DFT results

PbClF (P-62m) by r2SCAN+rVV10 → net magnetic moment μ 0.00 Bohr magnetons per atom
Tl₂TeBr₆ (No. 225) by r2SCAN+rVV10 → net magnetic moment μ 0.00 Bohr magnetons per atom
CsSnBr3 (R-3c) by r2SCAN+rVV10 → net magnetic moment μ 0.00 Bohr magnetons per atom
ZnGeCl₄ (No. 11) by r2SCAN+D4 → net magnetic moment μ 0.00 Bohr magnetons per atom
Cs2LiScI6 (P-3m1) by r2SCAN+rVV10 → net magnetic moment μ 0.00 Bohr magnetons per atom
Zr₂Pd (No. 140) by DFT (PBEsol) → net magnetic moment μ 0.00 Bohr magnetons per atom
IrSn₃As₃ (No. 8) by r2SCAN+rVV10 → net magnetic moment μ 0.00 Bohr magnetons per atom
Sc₃AsS₂ (No. 71) by r2SCAN meta-GGA → net magnetic moment μ 0.00 Bohr magnetons per atom
YC₂ (No. 205) by r2SCAN meta-GGA → net magnetic moment μ 0.00 Bohr magnetons per atom
BaNiBeP₂ (No. 119) by DFT (PBEsol) → net magnetic moment μ 0.00 Bohr magnetons per atom
Zn₄TeCl₆ (No. 216) by r2SCAN+rVV10 → net magnetic moment μ 0.00 Bohr magnetons per atom
MoP (P63/mmc) by r2SCAN meta-GGA → net magnetic moment μ 0.00 Bohr magnetons per atom
Ti₂Tc₃CoGe₂ (No. 115) by r2SCAN meta-GGA → net magnetic moment μ 0.00 Bohr magnetons per atom
Ca₆Ge₂Se₃S₅ (No. 8) by HSE06 hybrid DFT → net magnetic moment μ 0.00 Bohr magnetons per atom
Ba₃Sn₂Te₂ (No. 166) by vdW-DF3-opt2 → net magnetic moment μ 0.00 Bohr magnetons per atom
NaSnI₃ (No. 161) by r2SCAN+rVV10 → net magnetic moment μ 0.00 Bohr magnetons per atom
Rb₂SrCl₄ (No. 139) by r2SCAN+D3 → net magnetic moment μ 0.00 Bohr magnetons per atom
Ac₃Rh₂Au₂ (No. 65) by r2SCAN meta-GGA → net magnetic moment μ 0.00 Bohr magnetons per atom
Rb₂KBiF₆ (No. 225) by HSE06 hybrid DFT → net magnetic moment μ 0.00 Bohr magnetons per atom
inverse spinel NiAl₂O₄ (No. 74) by r2SCAN+U → net magnetic moment μ 0.00 Bohr magnetons per atom
Sr2ZnO2Br2 (I4/mmm) by r2SCAN+rVV10 → net magnetic moment μ 0.00 Bohr magnetons per atom
Sc₂CS (No. 166) by r2SCAN meta-GGA → net magnetic moment μ 0.00 Bohr magnetons per atom
Ti₄SnN₃ (No. 194) by r2SCAN meta-GGA → net magnetic moment μ 0.00 Bohr magnetons per atom
NaAlSnS₄ (No. 82) by r2SCAN+rVV10 → net magnetic moment μ 0.00 Bohr magnetons per atom